Simulation summary

Compound, Space group, expt., Functional, Remark, Result
"AlN/GaN interface, coherently strained to (101̄0)-oriented Al₀.₅Ga₀.₅N", -, "the interface of AlN with GaN: conduction band offset 1.8 eV (in size, approximate value)", HSE06 + SOC, -, CBM of GaN relative to AlN -1.19 eV; calculated energy gap of AlN 5.47 eV; calculated energy gap of GaN 3.38 eV
D03 Fe₃Si(111) contact on monoclinic Lu₂SiO₅(101̄), -, -, r2SCAN+rVV10 with HSE06 band edges, this method failed a lab check: a barrier's change between two metals on one substrate, Schottky barrier to the conduction band 2.38 eV; Schottky barrier to the valence band 4.13 eV
trigonal Ge₂Sb₂Te₅(0001) deposited on cubic SrS(100), -, -, r2SCAN+rVV10, -, work of separation 0.326 J/m^2; minimum interfacial distance 3.54 Å; potential step due to the interface dipole 0.353 eV
monolayer HfSSe stacked on monolayer In2Se3-tet, -, -, r2SCAN+rVV10, -, Eb 13.0 meV/Å^2; interfacial distance 3.47 Å; interface dipole barrier 0.0770 eV
Fm-3m ZrN(100) on R-3c IrF3(01-12), -, -, r2SCAN+rVV10, this method failed a lab check: work of separation, work of separation 2.65 J/m^2
orthorhombic InGaN₂(100) [wurtzite (11-20)] deposited on monoclinic ZrSe₃(001), -, -, r2SCAN+rVV10, -, work of separation 0.455 J/m^2; minimum interfacial distance 2.95 Å; potential step due to the interface dipole 0.265 eV
Fm-3m Co2FeAl(111) on Pnma YCuS2(001), -, -, r2SCAN+rVV10, this method failed a lab check: work of separation, work of separation 1.92 J/m^2
tetragonal Cd₂GeSiAs₄, I4̄, -, r2SCAN+rVV10, -, bulk modulus B 67 GPa
"hexagonal Mg(0001) deposited on orthorhombic InGaN₂(010) [wurtzite (10-10)], fit 3", -, -, r2SCAN+rVV10, this method failed a lab check: work of separation, work of separation 1.87 J/m^2
"fcc Ag(111) contact on chalcopyrite AgAlTe₂(110), fit 2", -, -, r2SCAN+rVV10 with HSE06 band edges, this method failed a lab check: a barrier's change between two metals on one substrate, Schottky barrier to the conduction band 1.02 eV; Schottky barrier to the valence band 0.943 eV
Sc5Si3, P63/mcm, -, DFT (r2SCAN), -, shear modulus μ 76 GPa; elastic modulus 180 GPa
amorphous Ge2Nb2O9 on 4H-SiC, -, -, r2SCAN with hybrid band edges, a learned potential made the glass, valence-edge offset (barrier for holes) 3.07 eV